Computed values

We ran DFT-PBEsol on Ag₂SnS₂Se in Cmc2₁ and found that its cell volume per atom is 24.6 Å³ per atom.
When In5As3PSb in P1 is calculated with DFT-PBEsol, the cell volume per atom is 28.6 Å³ per atom.
When ordered Al₂Se₂.₅S₀.₅ in Cm is calculated with DFT-PBEsol (remark: doubtful: it relaxed to a cell whose proportions differ from the given one's by over 8%), the cell volume per atom is 24.1 Å³ per atom.
When V₃Cr₄ in R3m is calculated with SevenNet-l3i5 (machine-learned potential), the cell volume per atom is 12.2 Å³ per atom.
We ran DFT-HSE06 on HgZn₃S₃Se in R3m and found that its cell volume per atom is 22.2 Å³ per atom.
When Ca₄YSe₅ in I4/m is calculated with DFT-r2SCAN, the cell volume per atom is 25.4 Å³ per atom.
When Rh4Ni in I4/mmm is calculated with r²SCAN+rVV10, the cell volume per atom is 13.0 Å³ per atom.
When Lu₂HfIn₅ in Cmmm is calculated with DFT-r2SCAN, the cell volume per atom is 23.3 Å³ per atom.
We ran DFT-r2SCAN on LaY5As3P3 in Cm and found that its cell volume per atom is 24.6 Å³ per atom.
When IrCo2Cu2Al5 in C2/m is calculated with DFT-PBEsol, the cell volume per atom is 13.4 Å³ per atom.
We ran MACE-MPA-0 (machine-learned potential) on Sc₂GeTe in P6₃/mmc and found that its cell volume per atom is 23.4 Å³ per atom.
We ran DFT (LDA) on Mg2CdZnTe4 in Cm and found that its cell volume per atom is 31.7 Å³ per atom.
When Ga4B2N4AsP in Cm is calculated with DFT-PBEsol, the cell volume per atom is 11.8 Å³ per atom.
When NaLiB₂C₂ in Pmm2 is calculated with DFT-r2SCAN, the cell volume per atom is 8.7 Å³ per atom.
When Zr₂PtSi₂ in Immm is calculated with PET-OMAD-S (machine-learned potential), the cell volume per atom is 16.6 Å³ per atom.
We ran r²SCAN+SOC on RuRh₂ in I4/mmm and found that its cell volume per atom is 13.7 Å³ per atom.